Calculated properties

| compound | space group | theory | net magnetic moment μ [μB/atom] |
|---|---|---|---|
| VRhPt | Cmmm | r2SCAN | 0.00 |
| Cs3LiAu4 | I-43m | PBE | 0.00 |